DFT results

Formula  Symmetry  Case  Method  Remark  E_sol (no ZPE) [eV]
VSi2  P6222  B trapped at a vacancy of Si, B next to 5 Si and 5 V, including the vacancy's formation, B taken from α-rhombohedral B, removed Si referred to the pure element  RPBE on rescaled r²SCAN geometries  not checked against measurements  1.29